According to HSE06+D3(BJ), rhombohedral As3SbSe2Te4 (R3m) has a calculated energy band gap of 0.31 eV.

According to GGA-PBEsol, MgO (P3m1) has a lowest optical-branch frequency at the BZ center (negative for an imaginary mode) of 84.08 cm⁻¹, an average electronic part of the relative permittivity of 3.081, a n_∞ (orientational average) of 1.755 and a birefringence Δn (n_e − n_o) of 0.016. When MgO (Fm-3m) is measured, the refractive index is 1.7 (at 2200 nm, 298 K). When MgO (cubic, Fm-3m) is measured, the electronic permittivity is 2.964.

At the HSE level, trigonal GaAl3As3Sb (P3m1) (under biaxial strain of -1.2% in the (0001) plane) shows a calculated energy band gap of 0.95 eV.

At the r²SCAN level, hexagonal ZrTiGe (P-62m) shows a cell parameter a of 7.095 Å, a c of 3.740 Å, a density of 6.468 g cm⁻³ and a mean NN distance of 2.697 Å.

At the GGA-PBEsol level, tetragonal Zr5Co (P4/mmm) (fixed Ti5Co cell) (remark: without LO-TO splitting) shows a highest-frequency Γ mode without LO–TO splitting of 305 cm⁻¹.

At the HSE level, orthorhombic Sc5P4As (Immm) shows a volume per atom of 19.0 A^3/atom.

At the GGA-PBEsol level, CdSiP2 (I-42d) (+3.6% uniaxial strain along [110], other dimensions held) shows an elastic strain energy of 11.53 meV/atom and a uniaxial stress (tension positive) of 4.748 GPa.

According to r2SCAN+D3(BJ), moncheite (platinum ditelluride) has a density of states N(E) averaged over approximately E_F ± 0.4 eV of 0.370 states/eV per atom and a maximum phonon frequency at Γ (simulation cell) of 174.3 cm⁻¹.